With DFT-r2SCAN, we obtain for Hf-site Sc complexed with Hf-site Sc in m-HfO₂ (q = 0) a Bader charge of O (one atom 1.2 Å from the defect's centre) of -1.37 e, a Bader charge of O (one atom 1.9 Å from the defect's centre) of -0.71 e, a Bader charge of O (one atom 2.4 Å from the defect's centre) of -1.31 e, a Bader charge of O (one atom 2.7 Å from the defect's centre) of -1.34 e, a Bader charge of O (one atom 2.8 Å from the defect's centre) of -1.35 e and a Bader charge of O (mean over 2 atoms 3.0 Å from the defect's centre, the lower in value of 2 sorts there) of -1.35 e.